DFT results

[ωB97M-V//r²SCAN+rVV10] Sn(NMe2)4 adsorbed on bare α-quartz SiO2(0001), closed by siloxane bridges, molecular adsorption, coverage 0.70 nm⁻² (remark: not checked against measurements): Ead (negative values indicate attraction to the surface) = -0.81 eV
[RPBE-D3//r²SCAN+rVV10] ZnMe2 adsorbed on Si(100)-(2×1), with one OH and one H on each dimer, and every OH on the same side of the row, molecular adsorption, coverage 0.85 nm⁻² (remark: not checked against measurements): Ead (negative values indicate attraction to the surface) = -0.44 eV